Simulation summary

- otherwise H-terminated diamond(001)-(2×1) surface, reaction PH3(g) → PH2* + H* (dissociative adsorption) at the two atoms of one dimer (bare C and bare C), surface supercell of 1.01 nm²: r2SCAN+rVV10 Bader charge of the reacting P atom at the transition state 1.01 e, Bader charge of the reacting H atom at the transition state -0.02 e
- clean GaP(110) surface, reaction GeH4(g) → GeH3* + H* (dissociative adsorption; GeH3 goes to the Ga atom and H to the P atom) at two bonded surface atoms (bare Ga and bare P), simulation cell of area 1.25 nm²: r2SCAN+rVV10 (remark: charges from the smooth valence density) Bader charge on the reacting P atom in the transition state -0.68 e, Bader charge on the reacting Ga atom in the transition state 0.77 e, Bader charge on the reacting Ge atom in the transition state 0.88 e, Bader charge on the reacting H atom in the transition state -0.15 e